Calculated properties

We ran r²SCAN on Pt at the Ta position (PtTa) in B-tantalum(V) oxide and found that its d_min(Pt–O), q = +3 is 1.87 angstrom, its Pt displacement from the ideal lattice site, charge state +3 is 0.18 angstrom, its d_min(Pt–O), q = +2 is 1.86 angstrom, its Pt displacement from the ideal lattice site, charge state +2 is 0.16 angstrom, its d_min(Pt–O), q = +1 is 1.85 angstrom and its Pt displacement from the ideal lattice site, charge state +1 is 0.15 angstrom. When Pt at the Zn position (PtZn) in wurtzite zinc(II) oxide (P6₃mc) is calculated with HSE06, the d_min(Pt–O), q = +2 is 1.99 angstrom, the Pt displacement from the ideal lattice site, charge state +2 is 0.29 angstrom, the d_min(Pt–O), q = +1 is 2.02 angstrom, the Pt displacement from the ideal lattice site, charge state +1 is 0.43 angstrom, the d_min(Pt–O), q = 0 is 2.04 angstrom and the Pt displacement from the ideal lattice site, charge state 0 is 0.47 angstrom. When Pt at the Ti position (PtTi) in anatase (titania) is calculated with HSE06, the d_min(Pt–O), q = +4 is 1.90 angstrom, the Pt displacement from the ideal lattice site, charge state +4 is 0.03 angstrom, the d_min(Pt–O), q = +3 is 1.88 angstrom, the Pt displacement from the ideal lattice site, charge state +3 is 0.03 angstrom, the d_min(Pt–O), q = +2 is 1.86 angstrom and the Pt displacement from the ideal lattice site, charge state +2 is 0.08 angstrom. We ran HSE06 on a Pt interstitial (Ptᵢ) in bixbyite indium sesquioxide (Ia3̄) and found that its d_min(Pt–O), q = +4 is 2.03 angstrom and its d_min(Pt–O), q = +2 is 1.95 angstrom. We ran r²SCAN on Pt on Al's site in rhombohedral LaAlO3 (R-3c) (remark: this charge state isn't settled) and found that its d_min(Pt–O), q = +3 is 1.94 angstrom, its Pt displacement from the ideal lattice site, charge state +3 is 0.01 angstrom, its d_min(Pt–O), q = +2 is 1.96 angstrom, its Pt displacement from the ideal lattice site, charge state +2 is 0.00 angstrom, its d_min(Pt–O), q = +1 is 1.99 angstrom and its Pt displacement from the ideal lattice site, charge state +1 is 0.00 angstrom. We ran HSE06 on Pt at the Zr position (PtZr) in tetragonal zirconium oxide and found that its d_min(Pt–O), q = +6 is 1.87 angstrom, its Pt displacement from the ideal lattice site, charge state +6 is 0.37 angstrom, its d_min(Pt–O), q = +5 is 1.90 angstrom, its Pt displacement from the ideal lattice site, charge state +5 is 0.36 angstrom, its d_min(Pt–O), q = +4 is 1.91 angstrom and its Pt displacement from the ideal lattice site, charge state +4 is 0.36 angstrom. We ran HSE06 on Pt at the Cu position (PtCu) in cuprite (dicopper oxide) and found that its d_min(Pt–O), q = +1 is 2.01 angstrom, its Pt displacement from the ideal lattice site, charge state +1 is 0.01 angstrom, its d_min(Pt–O), q = 0 is 2.02 angstrom, its Pt displacement from the ideal lattice site, charge state 0 is 0.01 angstrom, its d_min(Pt–O), q = -1 is 2.01 angstrom and its Pt displacement from the ideal lattice site, charge state -1 is 0.01 angstrom.